Calculated properties

DFT (LDA) predicts that NiK<sub>2</sub>As<sub>2</sub> (Cmcm, #63) ((100) in-plane biaxial strain of -2.4%) has a distance from potassium to the furthest atom in its first coordination sphere of 3.774 Å and a strain perpendicular to the (100) plane of 2.397 %.
DFT-PBEsol gives Sn<sub>2</sub>K<sub>2</sub>Se<sub>5</sub> (C2/c, #15) ((010) in-plane biaxial strain of -1%) a distance from potassium to the furthest atom in its first coordination sphere of 4.126 Å and a strain perpendicular to the (010) plane of 1.278 %.
DFT-PBEsol gives K<sub>2</sub>GeAs<sub>2</sub> (Ibam, #72) ((001) in-plane biaxial strain of +3%) a distance from potassium to the furthest atom in its first coordination sphere of 3.630 Å and a strain perpendicular to the (001) plane of -0.684 %.
DFT-PBEsol predicts that RbKFBr (Pmmm, #47) (under 2 GPa pressure) has a distance from potassium to the furthest atom in its first coordination sphere of 3.704 Å and a relative change in volume ΔV/V<sub>0</sub> of -7.857 %.
DFT-PBEsol gives SnK<sub>2</sub>O<sub>3</sub> (Pnma, #62) ((100) in-plane biaxial strain of +4.5%) a distance from potassium to the furthest atom in its first coordination sphere of 3.197 Å and a strain perpendicular to the (100) plane of -1.422 %.
DFT-PBEsol predicts that TiCoK<sub>2</sub>O<sub>4</sub> (Pmm2, #25) (under 4 GPa pressure) has a distance from potassium to the furthest atom in its first coordination sphere of 3.028 Å and a relative change in volume ΔV/V<sub>0</sub> of -3.737 %.
DFT-PBEsol gives Ca<sub>2</sub>K<sub>3</sub>SbO<sub>6</sub> (Fddd, #70) a distance from potassium to the furthest atom in its first coordination sphere of 2.850 Å.
DFT-PBEsol gives Ti<sub>2</sub>LaKO<sub>6</sub> (Amm2, #38) (uniaxial [100] strain of -2%) a distance from potassium to the furthest atom in its first coordination sphere of 2.877 Å and an average lateral strain of 0.795 %.
DFT-r2SCAN predicts that Ru<sub>2</sub>AlKO<sub>6</sub> (Imm2, #44) has a distance from potassium to the furthest atom in its first coordination sphere of 2.556 Å.
DFT (LDA) gives K4Cl3Br (Pmmm) (-1.2% biaxial strain in the (010) plane) a distance from potassium to the furthest atom in its first coordination sphere of 3.749 Å and a strain perpendicular to the (010) plane of 0.888 %.
DFT-PBEsol gives NbTaK<sub>2</sub>O<sub>6</sub> (Pm, #6) ((001) in-plane biaxial strain of -1.5%) a distance from potassium to the furthest atom in its first coordination sphere of 2.932 Å and a strain perpendicular to the (001) plane of 1.721 %.
DFT-PBEsol gives K2TaVO6 (Amm2) (-0.75% biaxial strain in the (001) plane) a distance from potassium to the furthest atom in its first coordination sphere of 2.844 Å and a strain perpendicular to the (001) plane of 0.537 %.